Calculations on the (100) surface of HfSi in Pnma (outer planes as cut: Hf/Hf/Si/Si at depths of 0.0/1.0/1.9/2.5 Å, axes: 6.9 × 3.8 × 5.2 Å) with r²SCAN+rVV10//rev-vdW-DF2 (remark: not checked against measurements) yield a WF of 3.84 eV. With r²SCAN on r²SCAN+rVV10 geometries, we obtain for a C atom (bonded to H, 2 C and Zr; one of 5 alike) of intact adsorbed ZrCp(NMe2)3 on Ir(111) slab with a p(2×2) array of O adatoms in threefold fcc positions (¼ monolayer) (coverage 0.98 per nm²) a ground-state Bader charge of C of -0.20 e, an atoms-in-molecules (AIM) charge on C with the core vacancy present and its charge counted of -1.29 e, a gain in QTAIM electron population of the adsorbate due to the core hole (exaggerates the charge transfer) of 0.60 and a spread of the C 1s initial-state shifts across like atoms (highest minus lowest) of 0.17 eV. With optB88-vdW//r²SCAN+rVV10, we obtain for the reaction O-H* + MoCl5 → O-MoCl4* + HCl on amorphous HfO2 with 6.7 OH per nm² (1.19 nm² cell) (remark: r2SCAN+rVV10 missed its lab check on barriers; one patch of a glass that a learned potential made; the saddle may be that of another motion) a transition-state energy referenced to the reactants at infinite separation of -1.88 eV. With transition-state theory on r²SCAN+rVV10, we obtain for the etch step (*O)2Si(OH)2 + H2O(g) + H2O(g) → (*O)Si(OH)3 + *OH + H2O(g) (H2O breaking the Si-O back bond, with a second H2O as the proton's relay) on amorphous SiO2 with 4.1 OH per nm² (at a site where one Si atom starts bonded to O at 1.60, O at 1.63, O at 1.64, O at 1.64 Å, 1.45 nm² cell) (remark: this method missed its lab check on barriers; a higher saddle may lie on the way; one patch of a glass that a learned potential made; one site of one small amorphous model; the surface is metastable, as it has a lower form) a log10(k/s⁻¹) from the adsorbed state at 25 °C of -8.0, a log10(k/s⁻¹) from the adsorbed state at 250 °C of -0.5 and a log10(k/s⁻¹) from the adsorbed state at 600 °C of 3.5. With DFT-r2SCAN, we obtain for an In atom (bonded to 5 O at 2.00 to 2.15 Å) in low-density a-InGaZnO₄ (ρ = 5.53 g/cm³) (defect-free, quenched sample 6) (remark: such values missed their lab check, which had only other elements; a learned potential made the glass) a C_Q (e²qQ/h) of ¹¹⁵In of 173 MHz and an EFG asymmetry parameter η of 0.61. With PBEsol + dilute-defect thermodynamics with r²SCAN vibrations, we obtain for Niᵢ in Al₃Ni₅ in #65 (Ni-Ni dumbbell on Ni's site, oriented about ⟨010⟩, with the a axis shorter than b) (remark: not checked against measurements) a lg cd at thermal equilibrium, 400 °C, stoichiometric material, cd per lattice site of -25.2, a log10 of the equilibrium defect site fraction (per lattice site) at 400 °C, 0.2 at.% Al excess of -25.7 and a log10 of the equilibrium defect site fraction (per lattice site) at 400 °C, 0.2 at.% Ni excess of -24.7. Calculations on pseudomorphic Nb on Pd(100) with rev-vdW-DF2 (remark: the same calculation in r2SCAN+rVV10 missed its lab check on wetting) yield an energy per atom to add ML 1, referenced to strain-free bulk metal (negative if wetting) of 0.08 eV, a film growth energy per atom for monolayer 2, referenced to the relaxed bulk metal of -0.34 eV, a film growth energy per atom for monolayer 3, referenced to the relaxed bulk metal of 0.29 eV, a change in surface free energy from the first ML at 0 K, with the metal chemical potential set to the bulk metal of 0.16 J/m2 and a burial energy per atom of the first monolayer, below the substrate's top layer of -1.29 eV. Calculations on a free-standing [110] nanowire (d = 0.46 nm) of Co in #225 (4 atoms per repeat) with DFT-PBEsol yield a DOS at EF of 1.50 states/(eV atom). With r²SCAN+rVV10, we obtain for AlMe3 adsorbed on Si(100)-(2×1), with one OH and one H on each dimer, and every OH on the same side of the row (coverage 0.85 per nm², intact) (remark: not checked against measurements; counts from the monomer, though the vapour can be largely dimers; at best metastable, as a reacted form is lower in r2SCAN+rVV10) an E_ads (negative for stable adsorption) of -1.30 eV. With ωB97X-D3(BJ), we obtain for gaseous BCl3(NH3)⁻ (doublet, in loosely held pieces, anion of: amminetrichloroboron) (remark: the ion is at best metastable) a shortest B–Cl interatomic distance of 1.848 Å and a B-N internuclear distance of 3.702 Å. Calculations on N-doped amorphous Ga-Zn-O (one N_O, Ga:Zn = 2:1) (at an O site originally bonded to Ga at 1.83 Å, Ga at 1.94 Å, Zn at 2.09 Å) with DFT-HSE06 (remark: a learned potential made the glass; not checked against measurements, and a related check on crystals missed; the RPA puts such levels lower in energy; one site in one model; includes a lasting rearrangement of the glass) yield a transition level ε(+1/-1) measured down from the CBM of 1.58 eV. With scalar-relativistic CCSD(T), we obtain for an isolated pair of neutral Cr and Pd atoms (lowest electronic state found, relative to the separate atoms) (remark: not checked against measurements) an interaction energy at a separation of 0.7 Å of 549.6 eV, an interaction energy at a separation of 0.8 Å of 314.6 eV, an interaction energy at a separation of 0.9 Å of 187.7 eV, an interaction energy at a separation of 1 Å of 114.9 eV, an interaction energy at a separation of 1.1 Å of 71.17 eV and an interaction energy at a separation of 1.2 Å of 43.66 eV. With PBEsol (partly with r²SCAN force constants) + T-matrix and Boltzmann transport, we obtain for Au on Si's site in 4H-SiC in P63mc (4H polytype, hexagonal (h) Si site, neutral, 3 unpaired electrons, 1e20 defects/cm³) (remark: the same calculation in r2SCAN missed its lab check; leaves out scattering by the defect's spin or reorientation; from a small supercell, whose images affect the defect strongly) a lattice thermal conductivity perpendicular to the c axis at 300 K of 135 W/(m K) and a lattice thermal conductivity along the c axis at 300 K of 120 W/(m K). With DFT-r2SCAN, we obtain for an In atom dissolved interstitially in amorphous TiN (relaxed from the largest voids, mean over sites) (remark: a learned potential made the glass) a Bader charge of In at the transition state of the easiest hop of 0.04 e, a V_Bader(In) at the lowest-barrier saddle point of 21.6 Å3, a magnetic moment of In at the easiest hop's saddle of 0.0 μB and an In nearest-neighbor distance in the transition state of the easiest hop of 2.28 Å. Calculations on Co migration by the interstitial mechanism in Ta in P42/mnm with DFT-r2SCAN yield a net Bader charge of the Co atom in the transition state of -1.39 e, a μ(Co) at the transition state of 0.0 μB, a saddle-point relaxation volume of 14.9 Å3 and a d_min(Co-Ta) at the TS of 2.22 Å. Calculations on cyclo[CCCHCHCH] adsorbed on Al-terminated γ-TiAl(110) with r²SCAN+rVV10//rev-vdW-DF2 (remark: the same calculation in rev-vdW-DF2 missed its lab check; the slab's lower magnetic state isn't used) yield a formation energy (reference species: CH₄(g), H₂(g)) of 6.14 eV.